Calculated properties

With PET-OMAD-S (machine-learned potential), we obtain for Hf₂AgCd (P4mm) (+3% (001) biaxial strain, out-of-plane dimension fixed) an energy relative to the unstrained structure of 20.88 meV per atom and an avg. in-plane stress (+ = tension) of 5.268 GPa.

Calculations on SnSi₇C₈ (P3m1) (biaxially strained by -0.8% in the (0001) plane) with PBE yield an energy relative to the unstrained structure of 2.457 meV per atom and an avg. in-plane stress (+ = tension) of -4.351 GPa.

With MACE-MPA-0 (machine-learned potential), we obtain for ScInGa₂O₆ (R3) (+2.4% (0001) biaxial strain, out-of-plane dimension fixed) an energy relative to the unstrained structure of 16.32 meV per atom and an avg. in-plane stress (+ = tension) of 9.201 GPa.

Calculations on Ca₆SnGeO₂ (P4/mmm) (+2.4% (001) biaxial strain, out-of-plane dimension fixed) with LDA yield an energy relative to the unstrained structure of 11.36 meV per atom and an avg. in-plane stress (+ = tension) of 3.466 GPa.

Calculations on CuGaS₂ (P3m1) (+2% (101̄0) biaxial strain, out-of-plane dimension fixed) with PBE yield an energy relative to the unstrained structure of 7.363 meV per atom and an avg. in-plane stress (+ = tension) of 2.841 GPa.

With MACE-MPA-0 (machine-learned potential), we obtain for CrMnB₈ (C2/m) (-1.2% [100] uniaxial strain) an energy relative to the unstrained structure of 1.713 meV per atom and a uniaxial stress σ (positive in tension) of -6.093 GPa.

Calculations on BiSb₃Se₆ (R3m) (+0.75% shear deformation between [11̄00] and [0001]) with PET-OMat-S+D3(BJ) (machine-learned potential) yield an energy relative to the unstrained structure of 0.095 meV per atom and a shear stress σs of 0.162 GPa.

With r2SCAN, we obtain for Pb₃S₂Se (I4/mmm) (+1% [001] uniaxial strain) an energy relative to the unstrained structure of 1.065 meV per atom and a uniaxial stress σ (positive in tension) of 1.211 GPa.

Calculations on MgSnN2 (R3m) (+1% biaxial strain in the (11-20) plane) with LDA yield an energy relative to the unstrained structure of 2.027 meV per atom and an avg. in-plane stress (+ = tension) of 2.293 GPa.

With rigid-ion Morse (force field), we obtain for MgZnO₂ (Cm) (-1.2% [010] uniaxial strain) an energy relative to the unstrained structure of 0.492 meV per atom and a uniaxial stress σ (positive in tension) of -1.137 GPa.

With GFN1-xTB (tight binding), we obtain for Al₅P₂As₃ (R3m) (biaxially strained by +1% in the (0001) plane) an energy relative to the unstrained structure of 1.859 meV per atom and an avg. in-plane stress (+ = tension) of 1.364 GPa.

Calculations on zinc-blende GaAs (F-43m) (+2% uniaxial strain along [110]) with SevenNet-0 (machine-learned potential) yield an energy relative to the unstrained structure of 2.086 meV per atom and a uniaxial stress σ (positive in tension) of 1.404 GPa.

With PET-OMat-S (machine-learned potential), we obtain for FeB-type HfSi (biaxially strained by -1.2% in the (100) plane) an energy relative to the unstrained structure of 4.153 meV per atom and an avg. in-plane stress (+ = tension) of -3.259 GPa.

With PET-OMAD-S (machine-learned potential), we obtain for cubic SrTiO₃ (biaxially strained by +3% in the (001) plane) an energy relative to the unstrained structure of 22.29 meV per atom and an avg. in-plane stress (+ = tension) of 9.575 GPa.

With PET-OMat-S (machine-learned potential), we obtain for CrWB2 (Amm2) (-1.2% biaxial strain in the (100) plane) an energy relative to the unstrained structure of 4.777 meV per atom and an avg. in-plane stress (+ = tension) of -6.709 GPa.

Calculations on Pt₂Ni₂GeSi₃ (Pm) (+1.5% axial strain along [010] at fixed cross-section) with PET-OMat-S (machine-learned potential) yield an energy relative to the unstrained structure of 1.765 meV per atom and a uniaxial stress σ (positive in tension) of 2.716 GPa.

Calculations on InGaSb₂ (P3m1) (biaxially strained by -2% in the (0001) plane) with LDA yield an energy relative to the unstrained structure of 8.517 meV per atom and an avg. in-plane stress (+ = tension) of -2.312 GPa.

Calculations on beta-Ge₃N₄ (P6₃/m) (biaxially strained by -1% in the (0001) plane) with PBE (remark: doubtful) yield an energy relative to the unstrained structure of 3.564 meV per atom.

With MACE-MPA-0 (machine-learned potential), we obtain for VO (I4/mmm) (+1.8% shear deformation between [110] and [001]) an energy relative to the unstrained structure of 0.577 meV per atom and a shear stress σs of 0.937 GPa.

With GFN1-xTB (tight binding), we obtain for Ga₃AlN₄ (P3m1) (biaxially strained by -1.2% in the (101̄0) plane) an energy relative to the unstrained structure of 2.318 meV per atom and an avg. in-plane stress (+ = tension) of -2.445 GPa.

Calculations on a sheet of MgCdCl4 (+2% uniaxial strain in its plane, at right angles to a shortest lattice vector, other dimensions held) with PBEsol yield an energy relative to the unstrained structure of 1.538 meV per atom and a 2D uniaxial stress σ (positive in tension) of 0.641 N/m.

Calculations on SiGe (C2/m) (biaxially strained by +1.5% in the (100) plane) with GFN1-xTB (tight binding) yield an energy relative to the unstrained structure of 4.805 meV per atom and an avg. in-plane stress (+ = tension) of 2.178 GPa.

Calculations on rhodochrosite (MnCO₃) (R3̄c) (biaxially strained by -1% in the (101̄0) plane) with MACE-MPA-0 (machine-learned potential) yield an energy relative to the unstrained structure of 1.018 meV per atom and an avg. in-plane stress (+ = tension) of -1.491 GPa.

Calculations on a freestanding sheet of PtSe₂ (uniaxially strained in-plane by +0.5%, normal to a shortest lattice vector) with PET-OMAD-S (machine-learned potential) yield an energy relative to the unstrained structure of 0.155 meV per atom and a 2D uniaxial stress σ (positive in tension) of 0.247 N/m.